{"compound": "SrZn2Sb2", "space_group": "P-3m1", "method": "r2SCAN meta-GGA", "E_f [eV per atom]": -0.6}
{"compound": "Bi4 Ce3 Pt3", "space_group": "I4̄3d, cubic", "system": "no spin", "method": "r2SCAN meta-GGA", "atomic volume [Å^3/atom]": 25}